formula, symmetry, system, theory, lowest optical phonon at the zone centre (negative if imaginary) [cm⁻¹]
YSc3GaN5, Cm, -, PET-OMAD-S (machine-learned potential), 89.69
cubic NbCoPb, F-43m, -, PBE, 173.4
trigonal ordered In0.5Ga0.5AsN2, P3m1, -, r²SCAN, 76.97
alpha-germanium monotelluride, -, -, PET-OMat-S (machine-learned potential), 98.33
hexagonal ordered Si0.5Ge0.5, P63mc, -4.5% biaxial strain in the (0001) plane, PBEsol, 47.73
Li3Zn, Fm-3m, -, revPBE+D3(BJ), 228.3
In4TeSe2S, Cm, -, PET-OMat-S (machine-learned potential), -32.49
orthorhombic ordered In0.5Al0.25Ga0.25P0.75As0.25, Pmm2, at 3 GPa, PBE, 62.68